DFT results

reaction Ru(cymene)(chd)* → Ru(cyclo[C(C(CH3)2)CHCHC(CH3)CHCH])(chd)* + H* on Ru(0001) precovered with 5.7 NH per nm², 1.59 nm² cell, chd: 1,3-cyclohexadiene, cymene: p-cymene
functional: rev-vdW-DF2
remark: this method missed its lab check on clean surfaces' barriers; the barrier may be too high, as the path starts above the reactants' lowest state; any barrier to entering the layer is left out
energy of the transition state relative to the gas-phase reactant: -0.35 eV

EtCp/Rh(211), simulation cell of 1.07 nm² in the surface plane
functional: r2SCAN+rVV10//rev-vdW-DF2
remark: not checked against measurements; a forced packing, past saturation; the slab's lower magnetic state isn't used
mean formation energy per adsorbate (4.7 per nm², against CH4(g) and H2(g)): 7.01 eV

wurtzite GaN (P63mc), interstitial Ti, charge +1, spin 3/2, about C3v symmetry, nucleus: Ga with 4 N at 1.95 to 1.96 Å, 3.8 Å from the atom with the most spin, mean of 3 alike
functional: DD-PBE0 on HSE06 geometries
remark: the ground state is unsure; the isotropic part lacks core polarization
isotropic ⁶⁹Ga hyperfine coupling a: 20.0 MHz
axial ⁶⁹Ga hyperfine coupling b (A∥ = a + 2b): 0.69 MHz

loss of one O atom from adsorbed MoOF to the Mo(110) surface, leaving MoF* and O*, at a nitrogen precoverage of 7.1 atoms per nm², simulation cell of 1.12 nm² in the surface plane
functional: harmonic transition-state theory on rev-vdW-DF2
remark: this method missed its lab check on clean surfaces' barriers; the layer rearranges into a higher form than its reference, and a lower one may exist; the barrier may be too high, as the path starts above the reactants' lowest state; the saddle has no imaginary mode on a rigid slab
log10 of the forward rate constant in s⁻¹ (200 °C): 8.5
log10 of the forward rate constant in s⁻¹ (300 °C): 9.2
log10 of the forward rate constant in s⁻¹ (400 °C): 9.6
log10 of the backward rate constant in s⁻¹ (300 °C, per site at unit coverages): 4.1

atomic H adsorbed on Si(100)-(2×1), with one NH2 and one H on each dimer, and every NH2 on the same side of the row, adsorbate density 0.85 nm^-2
functional: r2SCAN+rVV10
remark: a self-trapped state could be lower; the gap nearly closes, so it's sensitive to the cell and method
shortest bond from adsorbate H to surface N: 1.02 Å

gas-phase dissociative electron attachment e⁻ + pyrazine → C4H3N2⁻ (SMILES [c]1cnccn1) + H
functional: PBE0-D3(BJ)//ωB97X-D3(BJ)
remark: not checked against measurements
thermochemical threshold energy at 0 K: 3.41 eV

the aqueous reaction HCl + [In(OH)3(NH2)]⁻ → NH3 + [InCl(OH)3]⁻, undissociated molecules at 1 mol/L in pure water, no explicit solvent
functional: ωB97M-V/SMD//B3LYP-D4
remark: checked against only a few measurements
Gibbs energy of reaction at 25 °C: -143.6 kJ/mol
electronic energy of reaction: -152.2 kJ/mol

OH⁻-induced splitting of Si(OSiH3)2Cl-OSiH3 (SiO2 model cluster) at its Si–O bond under aqueous conditions, extra explicit waters: 3, etchant: 1 M, mechanism: associative
functional: B3LYP-D4/C-PCM
remark: this method missed its lab check
Gibbs energy rise at 25 °C (between the two points that set ωB97M-V's barrier): 68.6 kJ/mol

a-InZnO (In:Zn = 2:1), metal with a share of the trapped electrons at an O vacancy holding one H (charge -1; with two electrons trapped on metals)
functional: r2SCAN ΔSCF
remark: not checked against measurements; a learned potential made the glass; without the cell's charged background, about 0.2 eV higher per unit of positive charge; most sites may ionize in a larger cell; some sites aren't minima in HSE06; most sites include a lasting rearrangement of the glass; most sites are probably less stable than at charge +1
core-level In 3d binding-energy shift (relative to its element's mean in the defect-free film, mean over 4 sites where that is In): -0.33 eV
core-level In 3d binding-energy shift (relative to its element's mean in the defect-free film, lowest of 4 sites where that is In): -0.43 eV
core-level In 3d binding-energy shift (relative to its element's mean in the defect-free film, highest of 4 sites where that is In): -0.20 eV

lithium adatom on a free-standing trigonal-prismatic (2H) MoSe2 monolayer
functional: rev-vdW-DF2
remark: such values missed their lab check
transition level above valence band (+1/0): 1.12 eV
transition level below conduction band (+1/0): 0.37 eV
transition level relative to the vacuum level (+1/0): -4.41 eV

pristine TiN(100), reaction [C6H5S]* + Ru(EtCp)2 → EtCp* + [C6H5S]Ru(EtCp) (Ru(EtCp)2 = bis(ethylcyclopentadienyl)ruthenium) at a full inhibitor layer of benzenethiol (bound by PhSH → C6H5S* + ½ H2; 2.8 per nm²), less one molecule per cell,, in-plane cell area 1.78 nm², pressure of the gas 10 Pa
functional: transition-state theory on optB88-vdW//r2SCAN+rVV10
remark: not checked against measurements; a lower path may exist; from a constrained structure, not a true saddle; with estimated vibrations
log10 of the reaction probability per collision (250 °C): -28.0

bare W(110) slab, triisobutylaluminium adsorbed, lateral cell area: 1.48 nm²
functional: r2SCAN+rVV10
molecular adsorption energy (negative if bound): -3.10 eV

gas-phase reaction CH2CHNH2 → CH2CHNH + H
functional: a collision-limit estimate on ωB97M(2)//PBE0-D3(BJ) with Lindemann falloff
remark: not checked against measurements
log10 of an upper bound on the rate constant in s⁻¹ (300 °C, in 100 Pa of N2): -17.7

α-cristobalite SiO2(101) with 4.9 single silanols per nm², then modified (added HCl: 3.7 per nm²), recoil ejection of HCl from the surface, kick along the outward normal to the group HCl as a whole, which has no covalent bonds to the surface and whose Cl is outermost, 1.63 nm² cell at 0 K, one trajectory after a recoil of 0.7592 eV
functional: r2SCAN molecular dynamics
greatest force pulling the HCl back: 0.31 eV/Å
rise of the HCl at the greatest force: 0.900 Å
angle of its flight from the normal (as the HCl comes clear): 41 degrees
kinetic energy of its lateral motion (as the HCl comes clear): 0.10 eV
kinetic energy of its rotation and vibration (as the HCl comes clear): 0.00 eV
kinetic energy of the slab (as the HCl comes clear): 0.05 eV

bare Cu(111) slab, reaction Hf(NMe2)4 → C8H23HfN4* + H* (by C-H scission; Hf(NMe2)4 = tetrakis(dimethylamido)hafnium) at a full inhibitor layer of methanethiol (bound by MeSH → CH3S* + ½ H2; 6.1 per nm²), lateral cell area: 1.48 nm²
functional: optB88-vdW//r2SCAN+rVV10
remark: not checked against measurements; other bonds change too; the inhibitors move aside, over an unknown barrier
reaction energy (from the separated reactants to the adsorbed products): 0.10 eV

ordered Hf0.5Zr0.5O2 (Pc), silicon–vacancy defect pair (Si_{Hf}–V_{O}), polar orthorhombic phase, Hf and Zr in alternate (001) planes, charge 0, on the O site with 2 Hf at 2.04 to 2.13 Å and 1 Zr at 2.17 Å, atom: Si with 3 O at 1.69 to 1.84 Å and 1 Hf at 2.92 Å, part of the defect
functional: HSE06 ΔSCF on r2SCAN geometries
remark: such values missed their lab check; the frozen core may make Si's shifts 10 to 20% too large
core-level Si 2p binding-energy shift (relative to Si on Hf's site at charge 0): -1.48 eV

Cl_O in amorphous In-Ga-Zn-O (In:Ga:Zn = 2:3:1), for E_F at the conduction band minimum and ½Cl2 and ½O2 reservoirs, at the oxygen site formerly bound to gallium at 1.87 and 2.04 Å and indium at 2.26 and 2.41 Å
functional: DD-PBE0
remark: a learned potential made the glass; not checked against measurements; one site in one model; may include the glass's own relaxation
formation energy (charge +1): 2.48 eV
formation energy (charge -1): 3.27 eV

amorphous In-Ga-Zn oxide (In:Ga:Zn = 1:3:2), O atom (bonded to 1 In, 1 Ga and 2 Zn; to 2 Ga and 1 Zn without the defect; 3.82 Å from the defect) at interstitial H (charge -1; as a hydroxyl; nearest metals Ga at 2.4 Å, In at 2.7 Å, In at 2.8 Å, Ga at 3.1 Å and Zn at 3.4 Å)
functional: LAK on r2SCAN geometries
remark: such values missed their lab check; a learned potential made the glass; metals trap two of the electrons, and in HSE06 such forms are almost never as stable as charge +1
quadrupole coupling C_Q of ¹⁷O: 1.82 MHz

OH-terminated amorphous TiO2 (4.1 OH nm⁻²), reaction MoCl5 → MoCl4* + Cl* at a full inhibitor layer of acetylacetone (enol) (bound by Hacac + OH* → C5H7O2* + H2O; 2.0 per nm²), less one molecule per cell,, lateral cell area: 1.46 nm²
functional: optB88-vdW//r2SCAN+rVV10
remark: not checked against measurements; from a constrained structure, not a true saddle; one patch of a glass that a learned potential made; the true top may be higher
transition-state energy (relative to the separated reactants): -0.74 eV
activation barrier (from the adsorbed state): 0.51 eV
shift of the transition-state energy by the inhibitor (inhibited less uninhibited surface, each at its best site): 0.56 eV

zinc-blende SiGe (F-43m), interstitial B, an ordered alloy, net spin 1 μB at charge 0 and 0 μB at charge -1, in a metastable form at charge 0
functional: HISS
remark: one charge is never the lowest (negative U); from an extrapolated curve; such barriers missed their lab check, and real ones can be far lower
classical capture barrier from the configuration-coordinate curves (electron capture at charge 0): 0.06 eV

gas-phase diatomic CoI dissociating to Co + I
functional: r2SCAN-D4//ωB97X-D3(BJ)
remark: not checked against measurements; includes a large, rough spin-orbit shift
bond dissociation energy at 0 K: 2.80 eV

CNH* → NH* + C* on Si-terminated Mo3Si(110)
functional: optB88-vdW//rev-vdW-DF2
remark: not checked against measurements
reaction energy (each species adsorbed separately): 0.03 eV

fluorine substituting for oxygen in amorphous InGaZnO4 with a low density of 5.24 g/cm³, for E_F at the conduction band minimum and ½F2 and ½O2 reservoirs, at the oxygen site formerly bound to zinc at 1.99 and 2.00 Å and indium at 2.05 and 2.16 Å
functional: HSE06 (relaxed in HSE06)
remark: a learned potential made the glass; not checked against measurements; one site in one model
formation energy (charge +1): -0.44 eV

gaseous Ir, name: iridium atom
functional: ωB97M-V//ωB97X-D3(BJ)
remark: not checked against measurements; a ground state's spin is unsure
adiabatic ionization energy: 8.86 eV

the gas-phase dissociative ionization e⁻ + InMe2(NC4H8) → InMe2⁺ + NC4H8 + 2 e⁻, ligand: pyrrolidino
functional: ωB97M-V//ωB97X-D3(BJ)
remark: not checked against measurements
thermochemical threshold energy at 0 K: 8.46 eV

Cu2O(100) with 5.6 bridging OH per nm² (a model of copper's native oxide), reaction O-H* + Hf(OtBu)4 → O-Hf(OtBu)3* + tBuOH (Hf(OtBu)4 = tetrakis(tert-butoxo)hafnium), 1.43 nm² cell, gas at 10 Pa
functional: transition-state theory on rev-vdW-DF2//r2SCAN+rVV10
remark: this method missed its lab check on sticking probabilities; crowded by its periodic images
log10 of the reverse rate constant in s⁻¹ (250 °C): 6.3
log10 of the reaction probability per collision (250 °C): -4.2

Al(N(CH3)2)Cl2 surface species on γ-TiAl(110) cut so that Al forms the outermost layer
functional: detailed balance with unit sticking on RPBE//rev-vdW-DF2
remark: the same calculation in rev-vdW-DF2 missed its lab check on binding energies
log10 of the desorption rate constant in s⁻¹ (200 °C): 4.8
log10 of the desorption rate constant in s⁻¹ (300 °C): 7.1
log10 of the desorption rate constant in s⁻¹ (400 °C): 8.7

Sn-doped t-HfO2 (P42/nmc, 6.25% Sn on cation sites), zero stress, one Hf30Sn2O64 special quasirandom structure (SQS)
functional: r²SCAN
remark: the same calculation in r2SCAN+rVV10 missed its lab check; the tetragonal cell is distorted, and is tetragonal only on average; linear only in small fields; functionals disagree widely
mean static permittivity (at fixed strain): 31.4
lowest principal static permittivity (at fixed strain): 16.8
middle principal static permittivity (at fixed strain): 25.9
highest principal static permittivity (at fixed strain): 51.7

surface reaction Al(N(CH3)2)2(acac)(ads) → Al(N(CH3)2)(acac)(ads) + N(CH3)2(ads) on Al/Ir-terminated IrAl(110), acac: acetylacetonate
functional: harmonic transition-state theory on optB88-vdW//rev-vdW-DF2
remark: the same calculation in rev-vdW-DF2 missed its lab check on barriers
log10 of the forward rate constant in s⁻¹ (200 °C): 5.8
log10 of the forward rate constant in s⁻¹ (300 °C): 7.2
log10 of the forward rate constant in s⁻¹ (400 °C): 8.1
log10 of the backward rate constant in s⁻¹ (300 °C, per site at unit coverages): 1.0
log10 of the reaction probability per collision from the gas (300 °C): 0.0

AlH2(dmap) adsorbed on Al-terminated θ-CuAl2(001), dmap: 1-dimethylamino-2-propoxide
functional: rev-vdW-DF2
remark: this method missed its lab check
adsorption energy (negative if bound): -2.26 eV
formation energy (against Al(s), CH4(g), H2O(g), NH3(g) and H2(g)): 1.47 eV

amorphous Al2O3 with a surface OH density of 7.2 nm⁻², Si atom (in Cl2Si; bonded to 2 Cl, and to O and Al of the surface) of reacted SiCl2 (turned into Cl2HOSi (with OH from the slab, on Al)), 0.90 nm⁻² coverage
functional: r2SCAN on r2SCAN+rVV10 geometries
remark: one small patch, and a learned potential made the glass; the surface is metastable, as it has a lower form; other products may be lower
Bader charge of Si (ground state): 1.61 e
Bader charge of Si (with the core hole, counting its charge): 1.53 e
adsorbate's gain of Bader electrons with the core hole (which overstates the charge transfer): 0.37

gas-phase ligand exchange between Rh(CH2CHCH2)3 and SiH2Cl2 to form Rh(CH2CHCH2)2Cl and SiH2ClCH2CHCH2
functional: ωB97X-D3(BJ)
reaction entropy at 298 K and 1 bar: 44.2 J/(mol K)
zero-point contribution to the reaction enthalpy: -3.7 kJ/mol